Simulation summary

formula & system & functional & remark & result \\
\hline
surface reaction CF(ad) → C(ad) + F(ad) on Ru(0001) with coadsorbed nitrogen at 5.9 atoms/nm² & slab cell with a surface area of 1.02 nm² & rev-vdW-DF2 & not checked against measurements & reaction energy (each species adsorbed separately) 0.46 eV \\
otherwise H-covered diamond(111) & reaction NH2* → NH* + H* (decomposition of an adsorbed fragment; the group's H moves to a surface C atom that is two bonds from its site) at two neighbouring top atoms (C-NH2 and bare C), 0.88 nm² cell & HSE06-D3(BJ)//r2SCAN+rVV10 with a CCSD(T) cluster correction & not checked against measurements & reaction energy -0.02 eV \\
elementary step cyclo[C(O)CHCH2CHCHCHCHCH]* → cyclo[C(O)CCH2CHCHCHCHCH]* + H* on the Rh(100) surface & - & optB88-vdW//rev-vdW-DF2 & not checked against measurements & reaction energy (each species adsorbed separately) 0.62 eV \\
InN (000-1) surface, 2×2, In adatoms, otherwise adsorbate-free & reaction H2O(g) → OH* + H* (dissociative adsorption; OH goes to the In adatom and H to the N rest atom) at an adatom and the nearest rest atom (bare In and bare N), in-plane supercell area 1.30 nm² & HSE06-D3(BJ)//r2SCAN+rVV10 & not checked against measurements & reaction energy (from the separated reactants to the product) -2.88 eV \\
a-Si4O5N2 & reaction Si-O + H2 → Si-H + H-O of one molecule with one Si-O bond, attack at Si bearing 2 O and 2 N, leaving O 2-fold coordinated by Si with a 91° bond angle, one 1.65 Å bond chosen for low TS and product energies & rev-vdW-DF2 on r2SCAN+rVV10 geometries & the same calculation in r2SCAN+rVV10 missed its lab check on reaction energies; a learned potential made the glass & reaction energy (from the free gas and the empty glass, negative if favourable) -0.06 eV \\
splitting of surface-bound NiCl2 into surface-bound NiCl and Cl on the Ni/Si-terminated (111) face of NiSi already carrying 2.6 adsorbed silicon atoms per square nanometer & slab cell with a surface area of 1.16 nm² & rev-vdW-DF2 & this method puts whole depositions too far uphill; it may split as it lands & reaction energy (each species adsorbed separately) -0.58 eV \\
N2H4* → 2 NH2* step on Mo(110) bearing an adlayer of 4.5 N(CH3)2/nm² & slab cell with a surface area of 1.12 nm² & r2SCAN+rVV10//rev-vdW-DF2 & not checked against measurements; the layer rearranges into a higher form than its reference, and a lower one may exist & reaction energy (each species adsorbed separately) -3.08 eV \\
the reaction Hf(CH3O)(MeCp)2(CH3)* + H* → Hf(MeCp)2(CH3)* + CH3OH* on Si-terminated HfSi(210) (axes b < c < a) & - & optB88-vdW//rev-vdW-DF2 & this method puts whole depositions too far uphill & reaction energy (each species adsorbed separately) 0.71 eV \\
dissociation of adsorbed CHCHCHCHCO into adsorbed CCHCHCHCO and H on Pt(111) & - & rev-vdW-DF2 & not checked against measurements & reaction energy (each species adsorbed separately) -0.04 eV \\
surface reaction BF* + H* → HF* + B* on the Ir(100) surface & - & optB88-vdW//rev-vdW-DF2 & not checked against measurements & reaction energy (each species adsorbed separately) 1.70 eV \\
Si(100)-(2×1), with one F on each dimer atom & etch step (*Si)2(*SiF)SiF + F2(g) → (*Si)(*SiF)SiF2 + *SiF (F2 breaking the Si-Si back bond; doped with P; P in place of a subsurface Si, two bonds from the site), 1.18 nm² cell & HSE06-D3(BJ)//r2SCAN+rVV10 & not checked against measurements; a state is metallic, and so sensitive to the k-mesh; for very heavy doping, and the dopant's effect is uncertain by about 0.1 eV; its electronic state is in doubt & reaction energy (from the separated reactants to the product) -6.84 eV \\
hydrogenated a-C containing 36 atom % H (C96H54 supercell) & reaction C=C + NH3 → C(NH2)-CH of one molecule with one C=C bond, lowest value found among bonds of this type & PBE0-D3(BJ) on r2SCAN+rVV10 geometries & the same calculation in r2SCAN+rVV10 missed its lab check on reaction energies; the glass is a bond-switching model & reaction energy (from the free gas and the empty glass, negative if favourable) -1.09 eV \\